HSE06 on r2SCAN geometries run on amorphous Ga-Zn oxide (Ga:Zn = 1:5), Zn atom (bonded to 5 O; 3.92 Å from the defect) at an O vacancy holding two H (charge 0; as two H on metals; the missing O was bonded to 1 Ga and 3 Zn; nearest metals Ga at 1.6 Å, Zn at 2.1 Å, Zn at 2.2 Å, Zn at 3.0 Å and Zn at 3.5 Å) (remark: such values missed their lab check; a learned potential made the glass; includes a lasting rearrangement of the glass) finished: quadrupole coupling C_Q of ⁶⁷Zn = -21.5 MHz